Computed values

gas-phase reaction SiH2(NH2Me) → SiH2 + MeNH2
functional: a collision-limit estimate on ωB97M-V//PBE0-D3(BJ)
remark: not checked against measurements
log₁₀ of the upper-bound high-pressure-limit rate coefficient in s⁻¹ at 200 °C: 3.3
log₁₀ of the upper-bound high-pressure-limit rate coefficient in s⁻¹ at 300 °C: 5.8
log₁₀ of the upper-bound high-pressure-limit rate coefficient in s⁻¹ at 400 °C: 7.5

C(CH$_{2}$CH$_{3}$)CH$_{2}$CH$_{2}$CH$_{2}$CH$_{2}$ ring adsorbed on Al/Co-terminated CoAl(110)
functional: rev-vdW-DF2
remark: some starts fell apart, so it may be short-lived
nearest surface Co distance from adsorbate C: 2.11 Å
longest C–C bond in the adsorbed species: 1.56 Å